First-principles data

## polar Pca2₁ phase of ZrO₂ with 12.5 cat.% Sc and F on 6.25% of anion sites, cell relaxed to zero stress, single Zr₂₈Sc₄O₆₀F₄ SQS, lowest-energy polarization inversion path found with no imposed uniformity, 32 f.u.
HSE06 on r2SCAN+rVV10 geometries results
calculated band-gap energy (at the transition state): 5.50 eV

## clean (100)-oriented TiN surface, reaction SiPh(OMe)3 → SiPh(OMe)2* + OMe* (SiPh(OMe)3 = trimethoxy(phenyl)silane), cell footprint 1.16 nm², gas pressure set to 10 Pa
transition-state theory on rev-vdW-DF2//r2SCAN+rVV10 results
remark: this method missed its lab check on sticking probabilities; crowded by its periodic images; the product can fall back, so it assumes a further step that takes 1 s
log10 of the net turnover frequency in s⁻¹ at 150 °C, neglecting competing reactions: -3.3
log10 of the net turnover frequency in s⁻¹ at 250 °C, neglecting competing reactions: -2.4
log10 of the net turnover frequency in s⁻¹ at 350 °C, neglecting competing reactions: -4.2
log10 of the net turnover frequency in s⁻¹ at 450 °C, neglecting competing reactions: -5.8

## cubic BAs (F-43m), interstitial Na
r2SCAN with HSE06 band edges results
remark: a lower state may be missing
most positive stable charge: 1 e
lower end of the stable charge-state range: 0.00 e

## Ruddlesden–Popper (RP) compound Sr₂TiO₄, (001) thin film, +2% in-plane biaxial strain, I4/mmm, ideal Ruddlesden-Popper setting with a ≤ b
r2SCAN+rVV10 results
remark: not checked against measurements; functionals disagree on whether it's polar
formal-charge ionic polarization: 0.0 μC cm⁻²

## step NH₃* + F* → NH₂* + HF* on TaSi₂(101̄2) with Si termination
harmonic transition-state theory on rev-vdW-DF2 results
remark: this method missed its lab check on barriers; the saddle is mainly another motion than the bond's breaking
log10 of the forward rate coefficient in s⁻¹ per surface site at 200 °C, for unit coverages of the reactants: 0.3
log10 of the forward rate coefficient in s⁻¹ per surface site at 300 °C, for unit coverages of the reactants: 2.5
log10 of the forward rate coefficient in s⁻¹ per surface site at 400 °C, for unit coverages of the reactants: 4.0
log10 of the backward rate constant in site⁻¹ s⁻¹ at 300 °C and unit coverages: 6.4

## decomposition of adsorbed SiI₃N(C(CH₃)(NCH₃))(CH₃) to adsorbed SiI₂N(C(CH₃)(NCH₃))(CH₃) and an adsorbed iodine atom on the silicon-terminated (111) surface of CoSi₂
r2SCAN+rVV10//rev-vdW-DF2 results
remark: not checked against measurements; a lower, chelated state may have been missed
ΔE of reaction with adsorbates at infinite separation: -2.47 eV

## bulk Si (Fd-3m) containing Sn_Si defects at a site fraction of 1.56% (7.7×10²⁰ cm⁻³), neutral dopants arranged periodically, fixed undoped r2SCAN cell, without spin-orbit interaction
TASK on r2SCAN geometries results
remark: not checked against measurements
doped-to-undoped conduction band velocity ratio at the filling level for one electron per dopant, corrected for supercell band folding: 0.99
spectral weight of the unfolded conduction band at the level corresponding to one electron per dopant: 97 %
Sn contribution to the conduction band at the energy reached by filling it with one electron per dopant: 2.0 %
replaced-atom character of the undoped conduction band at the energy corresponding to a filling of one electron per dopant: 1.6 %

## CH₂C(CH₂)N adsorbed on the Al-terminated θ-CuAl₂(001) surface
r2SCAN+rVV10//rev-vdW-DF2 results
remark: the same calculation in rev-vdW-DF2 missed its lab check; the surface itself rearranges
formation energy (gas-phase references: CH₄, NH₃, H₂): 2.04 eV

## hexagonal CdS, point defect As_S, using elemental reference phases for the atomic chemical potentials
rev-vdW-DF2 with HSE06 band edges results
remark: not checked against measurements
defect formation energy E^f for a mid-gap Fermi level: 2.41 eV
most stable charge state with the Fermi level at midgap: -1 e

## rhombohedral AlF₃, point defect Si_F
DD-RSH-CAM results
remark: a charge may not be stable; the host's gap may be too wide
(3+/2+) triple donor level above the valence band: 8.31 eV
(3+/2+) triple donor level below the conduction band: 7.21 eV
(2+/1+) double donor level above the valence band: 8.41 eV
(2+/1+) double donor level below the conduction band: 7.10 eV
(1-/2-) double acceptor level above the valence band: 13.11 eV
(1-/2-) double acceptor level below the conduction band: 2.40 eV

## an intermediate of the gas-phase ligand exchange MoBr4 + BH3 → MoHBr3 + BH2Br, triplet, with both the old and the new bonds
ωB97X-V results
Mo–Br distance (bond broken in the reaction): 2.75 Å
Mayer bond index of the Mo-Br bond that the reaction cleaves: 0.43
B–H distance (bond broken in the reaction): 1.28 Å
Mayer bond index of the B-H bond that the reaction cleaves: 0.67
r(Mo–H) for the bond made in the reaction: 1.94 Å
Mayer bond index of the Mo-H bond that the reaction creates: 0.28

## wurtzite AlN, point defect Li_Al, energetically preferred configuration in each charge state
HSE06 results
remark: not checked against measurements
formation energy change ΔE_form at the VBM for defect charge -1 and a -1.5% hydrostatic change in cell volume: 67 meV
formation energy change ΔE_form at the VBM for defect charge -1 and a +1.5% hydrostatic change in cell volume: -76 meV
formation enthalpy change of the defect in charge state -1 with -2% equibiaxial strain in the (001) plane, Fermi energy at the valence-band edge: 416 meV
formation enthalpy change of the defect in charge state -1 with +2% equibiaxial strain in the (001) plane, Fermi energy at the valence-band edge: -472 meV
E_form(ε = -1%) − E_form(ε = 0), uniaxial σ ∥ [100], q = -1, EF = EV, lowest-energy orientation: 81 meV
E_form(ε = +1%) − E_form(ε = 0), uniaxial σ ∥ [100], q = -1, EF = EV, lowest-energy orientation: -85 meV

## alpha-quartz SiO₂, point defect Irᵢ, net spin moment: 1 μB for charge 0, 0 μB for charge -1
HISS results
remark: such barriers missed their lab check, and real ones can be far lower
classical barrier for electron capture at charge state 0 (configuration-coordinate diagram): 0.90 eV
Marcus electron-capture barrier, q = 0: 0.37 eV

## Se-site Si in free-standing 2H-WSe₂ single layer
r2SCAN+rVV10 results
remark: a lower bound, as the guest's own compounds aren't counted; not checked against measurements
E_form of the neutral defect, W-rich, Si reference: diamond-structure bulk: 2.35 eV
E_form of the neutral defect, Se-rich, Si reference: diamond-structure bulk: 3.16 eV

## a 5-layer stack of WS2 in AbA CaC BcB AbA BaB stacking, sites lettered from the bottom, anions in capitals
rev-vdW-DF2 results
remark: not checked against measurements
valence band edge Ev relative to the vacuum above the top surface: -5.271 eV
CBM vs. vacuum (top surface): -4.243 eV

## CH3N(CH3)CHCH2 adsorbed on Ni/Si-terminated NiSi(010) (axes b < a < c)
detailed balance with unit sticking on r2SCAN+rVV10//rev-vdW-DF2 results
remark: the same calculation in rev-vdW-DF2 missed its lab check on binding energies
log10 of the thermal desorption rate constant k_des in s⁻¹ at 200 °C: -6.1
log10 of the thermal desorption rate constant k_des in s⁻¹ at 300 °C: -1.7
log10 of the thermal desorption rate constant k_des in s⁻¹ at 400 °C: 1.4